First-principles data

crystal; case; method; remark; result
HfO2 in the polar orthorhombic Pca2_1 structure with La replacing 6.25% and Sc replacing 6.25% of the cations, charge-balanced by vacancies on 3.12% of the O sites; zero external stress, one special quasi-random Hf28La2Sc2O62 cell, domain-wall-free switching with interchange of the spacer and polar layers; HSE06 on r²SCAN+rVV10 geometries; -; calculated energy band gap (at the transition state) 5.4 eV
defective WZ Ga0.75Sc0.25N ([V_cation] = 2.08% of cation sites, [V_N] = 2.08% of N sites, mutually compensating); 0 GPa, one Ga35Sc12N47 quasirandom supercell, lowest of the unconstrained ferroelectric switching paths found, 48 formula units; HSE06 on r²SCAN+rVV10 geometries; -; calculated energy band gap (at the transition state) 2.4 eV
gadolinium-doped wurtzite Al0.67Sc0.33N (16.7% of cation sites); zero pressure, one Al24Sc16Gd8N48 SQS; HSE06; "this method missed its lab check; 4f levels left out"; calculated energy band gap (counting any defect levels) 3.9 eV
wurtzite AlN with Gd on 33.3% of the cation sites; stress-free, one quasi-random Al32Gd16N48 cell; LDA; "the same calculation in HSE06 missed its lab check; 4f levels left out"; calculated energy band gap (counting any defect levels) 2.5 eV
strontium-doped HfO2, antipolar orthorhombic phase (Pbca), 3.12% of cation sites doped, 1.56% of oxygen sites vacant as compensation; -1% biaxial strain relative to the polar phase's (001) plane, lowest-energy orientation for this phase, one Hf31SrO63 SQS cell; PBEsol; not checked against measurements; calculated energy band gap (counting any defect levels) 4.1 eV
rocksalt GaN co-doped with 4.17% Mg on the cation sublattice and 4.17% O on the anion sublattice; zero pressure, one Ga46Mg2N46O2 SQS; HSE06 on r²SCAN+rVV10 geometries; this method missed its lab check; calculated energy band gap (counting any defect levels) 2.0 eV
tetragonal (P42/nmc) ZrO2 with Gd on 3.12% of the cation sites and F on 1.56% of the anion sites; stress-free, one quasi-random Zr31GdO63F cell; HSE06; "not checked against measurements; 4f levels left out"; calculated energy band gap (counting any defect levels) 5.7 eV
Hf0.5Zr0.5O2, tetragonal, S.G. P42/nmc; -3% biaxial strain relative to the polar phase's (011) plane, lowest-energy orientation for this phase, one Hf16Zr16O64 SQS cell; LDA; "not checked against measurements; the tetragonal cell is distorted, and is tetragonal only on average"; calculated energy band gap 4.2 eV